Computed values

crystal & symmetry & case & functional & remark & result \\
\hline
ScRuCoP2 & I-4m2 & (100) surface, 7.6 Å film & r²SCAN+rVV10 & - & density of states within about 0.2 eV of the Fermi level 0.585 states/eV per atom \\
tetragonal W$_{2}$Ti & I4/mmm, no. 139 & (001) facet, 19.0-Å-thick slab & WC & doubtful: it includes the strain energy of another functional's geometry & surface energy 4.44 J/m2 \\
Rb2Sb2SSe3 & P1 & I substituting for Se (site 1 of 3), 1 in 12 & MS-B86bl & doubtful: it includes the strain energy of another functional's geometry & substitution energy 0.39 eV \\
hexagonal SnGaTi$_{4}$ & P$\bar{6}$m2, no. 187 & (11$\bar{2}$0) facet, 4.6-Å-thick slab & PBEsol & - & density of states within about 0.2 eV of the Fermi level 1.550 states/eV per atom \\